First-principles data

## ThSiO4 (thorium orthosilicate), film with its surfaces parallel to the (110) planes, thickness t ≈ 13 Å
DFT-PBEsol results
ionization potential: 7.08 eV

## In2NP(11-20) slab (space group P3m1), 3.9 Å thick film
DFT-r2SCAN results
ionization potential: 5.53 eV

## SnGe(11-20) slab (space group R-3m), 4.4 Å film with H-terminated surfaces
DFT-PBE results
ionization potential: 5.00 eV

## ZrO2 (zirconium dioxide) (space group P42/nmc), (100) slab, 5.4 Å thick film
DFT-PBEsol results
ionization potential: 4.76 eV